Crystal, Symmetry, System, Theory, Result
β-Si3N4, P63/m, "C on Si's site next to P on Si's site, charge 0, C1 symmetry", r2SCAN meta-GGA, smallest bond length r(P–N) at the defect centre 1.538 Å; average distance between the defect C atom and 3 neighboring N atoms 1.459 Å; total spin magnetic moment 1 μ_B
wurtzite gallium mononitride, -, "P_N-Ca_Ga pair, charge state +1, C1 symmetry", PBEsol at r2SCAN's lattice, P–N bond length at the defect 1.820 Å
α-quartz silicon(IV) oxide, "P3_221, trigonal", "P_Si-N_O pair, charge state 0, C1 symmetry", r2SCAN meta-GGA, P–N bond length at the defect 1.517 Å; total spin magnetic moment 0 μ_B
hafnium(IV) silicate (HfSiO4), "I4_1/amd, tetragonal", "P_Si-N_O pair, Cs-symmetric defect, net charge -2", r2SCAN meta-GGA, P–N bond length at the defect 1.564 Å; total spin magnetic moment 0 μ_B